Computed values

CdSn₂TeO₈ [C2/c, No. 15] / r²SCAN / net magnetization 0.00 μ_B/atom
CaHf5TiTaCo7Sb8 [R3m] / GGA-PBEsol / net magnetization 0.00 μ_B/atom
GeAs₂Te₄ [R3̄m, No. 166] / HSE06+D3 / net magnetization 0.00 μ_B/atom
BiSe [R3̄m, No. 166] / HSE06+D3 / net magnetization 0.00 μ_B/atom
CsAu3In6 [P-3m1] / r²SCAN / net magnetization 0.00 μ_B/atom
AgSbTe2 [Fd-3m] / r²SCAN / net magnetization 0.00 μ_B/atom
ordered Hf₁.₅Zr₀.₅NbAl [P6̄m2, No. 187] / r²SCAN (remark: the magnetic order is undecided) / net magnetization 0.01 μ_B/atom
GaAlTe2 [P63mc] / r2SCAN+rVV10 / net magnetization 0.00 μ_B/atom
Co2AlRh3S8 [P4332] / r2SCAN+rVV10 / net magnetization 0.00 μ_B/atom
Ba₃PbNiCrRe₂O₁₂ [R3m, No. 160] / r²SCAN / net magnetization 0.10 μ_B/atom
TlBF₄ [Pnma, No. 62] / r2SCAN+rVV10 / net magnetization 0.00 μ_B/atom
gamma-Ni₂SiO₄ / r2SCAN+U / net magnetization 0.00 μ_B/atom